{"formula": "D03 Fe3Ga", "sg": "#225", "xc": "Meep, on r²SCAN", "wire grid polarizer contrast ratio at 365 nm [dB]": 27.8, "TM transmittance of the wire-grid polarizer at 365 nm [%]": 67}
{"formula": "LaCu3", "sg": "#63", "xc": "Meep, on r²SCAN", "wire grid polarizer contrast ratio at 365 nm [dB]": 23.5, "TM transmittance of the wire-grid polarizer at 365 nm [%]": 65}
{"formula": "CrTiTaO6", "sg": "#113", "xc": "Meep, on r²SCAN+U with the gap of HSE06", "wire grid polarizer contrast ratio at 365 nm [dB]": 0.9, "TM transmittance of the wire-grid polarizer at 365 nm [%]": 95}
{"formula": "Y2Zn17", "sg": "R-3m", "xc": "Meep, on r²SCAN", "wire grid polarizer contrast ratio at 365 nm [dB]": 32.8, "TM transmittance of the wire-grid polarizer at 365 nm [%]": 73}
{"formula": "Ag2HfIn", "sg": "Fm-3m", "xc": "Meep, on r²SCAN", "wire grid polarizer contrast ratio at 365 nm [dB]": 35.0, "TM transmittance of the wire-grid polarizer at 365 nm [%]": 65}
{"formula": "Mn3As", "sg": "#63", "xc": "Meep, on r²SCAN", "wire grid polarizer contrast ratio at 365 nm [dB]": 30.1, "TM transmittance of the wire-grid polarizer at 365 nm [%]": 65}
{"formula": "Ti3Pd4", "sg": "#139", "xc": "Meep, on r²SCAN", "wire grid polarizer contrast ratio at 365 nm [dB]": 38.8, "TM transmittance of the wire-grid polarizer at 365 nm [%]": 65}
{"formula": "Lu2AgHg", "sg": "Fm-3m", "xc": "Meep, on r²SCAN+rVV10", "wire grid polarizer contrast ratio at 365 nm [dB]": 21.6, "TM transmittance of the wire-grid polarizer at 365 nm [%]": 65}
{"formula": "LaYO2", "sg": "#166", "xc": "Meep, on r²SCAN", "wire grid polarizer contrast ratio at 365 nm [dB]": 2.7, "TM transmittance of the wire-grid polarizer at 365 nm [%]": 69}
{"formula": "Zr4CN3", "sg": "#166", "xc": "Meep, on r²SCAN", "wire grid polarizer contrast ratio at 365 nm [dB]": 7.0, "TM transmittance of the wire-grid polarizer at 365 nm [%]": 75}
{"formula": "Sc3Sb2Te", "sg": "Immm", "xc": "Meep, on r²SCAN+rVV10", "wire grid polarizer contrast ratio at 365 nm [dB]": 27.9, "TM transmittance of the wire-grid polarizer at 365 nm [%]": 65}
{"formula": "LuY3N4", "sg": "#65", "case": "gap: own, wavelength: 365, period: 100, width: 30, height: 150", "xc": "Meep, on r²SCAN", "wire grid polarizer contrast ratio at 365 nm [dB]": 11.9, "TM transmittance of the wire-grid polarizer at 365 nm [%]": 75}
{"formula": "NaHo4S5", "sg": "#71", "xc": "Meep, on r²SCAN", "wire grid polarizer contrast ratio at 365 nm [dB]": 2.5, "TM transmittance of the wire-grid polarizer at 365 nm [%]": 85}
{"formula": "Co3O4", "sg": "Fd-3m", "xc": "Meep, on r²SCAN with the gap of HSE06", "wire grid polarizer contrast ratio at 365 nm [dB]": 7.7, "TM transmittance of the wire-grid polarizer at 365 nm [%]": 84}
{"formula": "ZnNi9O10", "sg": "#2", "xc": "Meep, on r²SCAN+U with the gap of HSE06", "wire grid polarizer contrast ratio at 365 nm [dB]": 0.1, "TM transmittance of the wire-grid polarizer at 365 nm [%]": 96}
{"formula": "double perovskite LiLa2RuO6", "case": "gap: G0W0, wavelength: 365, period: 100, width: 30, height: 150", "xc": "Meep, on r²SCAN with the gap of VASP's G0W0@r²SCAN", "wire grid polarizer contrast ratio at 365 nm [dB]": 4.1, "TM transmittance of the wire-grid polarizer at 365 nm [%]": 89}